Calculated properties

r²SCAN run on orthorhombic PbZr3C (Cmcm), +1.6% biaxial strain in the (010) plane, other dimensions held finished: mean distance to the nearest neighbour = 2.486 Å, shortest distance from C to its first shell of neighbours = 2.316 Å, longest distance from C to its first shell of neighbours = 2.378 Å
GGA-PBEsol run on cubic titanium nickel tin (TiNiSn) (F-43m), on the lattice of ZrNiSn finished: mean distance to the nearest neighbour = 2.628 Å, mean distance from the Ti site to its 4 nearest neighbours = 2.628 Å
GGA-PBEsol run on tetragonal InCd6Sb (I4/mmm), on the lattice of Au6InSb finished: mean distance to the nearest neighbour = 2.789 Å, mean distance from the Cd site to its 10 nearest neighbours = 2.909 Å
r²SCAN run on monoclinic Cd3Hg2SnSe6 (C2), on the lattice of SnHg2Zn3Se6 finished: mean distance to the nearest neighbour = 2.763 Å, mean distance from the Cd site to its 6 nearest neighbours = 2.773 Å
r²SCAN+D3(BJ) run on SbNO2H6 (Cmmm) finished: mean distance to the nearest neighbour = 1.420 Å, lattice constant a = 5.123 Å, lattice constant c = 6.163 Å, mean distance from the H site to its first shell of neighbours = 1.481 Å
r²SCAN run on rhombohedral GaCoNi2O6 (R3), +3% biaxial strain in the (0001) plane, other dimensions held finished: mean distance to the nearest neighbour = 1.933 Å, shortest distance from Ni to its first shell of neighbours = 1.909 Å, longest distance from Ni to its first shell of neighbours = 2.109 Å
GGA-PBEsol run on tetragonal TiZrHf2O8 (P-42m), +1% biaxial strain in the (001) plane, other dimensions held finished: mean distance to the nearest neighbour = 2.000 Å, shortest distance from Zr to its first shell of neighbours = 2.098 Å, longest distance from Zr to its first shell of neighbours = 2.343 Å
HSE run on cubic AlRuSr2O6 (Fm-3m), +2% biaxial strain in the (001) plane, other dimensions held (remark: not the ground state) finished: mean distance to the nearest neighbour = 2.097 Å, shortest distance from Al to its first shell of neighbours = 1.901 Å, longest distance from Al to its first shell of neighbours = 1.960 Å
r²SCAN run on monoclinic VNbB6 (Cm), on the lattice of MnVB6 finished: mean distance to the nearest neighbour = 1.816 Å, mean distance from the Nb site to its 12 nearest neighbours = 2.273 Å
r²SCAN run on Pb5HgO6 (C2/m) (remark: doubtful: two programs disagree under PBEsol) finished: mean distance to the nearest neighbour = 2.332 Å, lattice constant b = 10.65 Å, β of the conventional cell = 107.8 °
GGA-PBEsol run on LaF3 (P63/mmc), +2% uniaxial strain along [0001], other dimensions held finished: mean distance to the nearest neighbour = 2.415 Å, shortest distance from F to its first shell of neighbours = 2.381 Å, longest distance from F to its first shell of neighbours = 2.695 Å
r²SCAN run on monoclinic SrBaGeAs2 (P2_1), +1.5% biaxial strain in the (001) plane, other dimensions held finished: mean distance to the nearest neighbour = 2.732 Å, shortest distance from Ba to its first shell of neighbours = 3.272 Å, longest distance from Ba to its first shell of neighbours = 3.846 Å